First-principles data

Calculations on MgCuO2 (P3m1) (P3m1 order with 25% unlike pairs) with MACE-MPA-0 (machine-learned potential) yield a volume of 12.0 Å³/atom.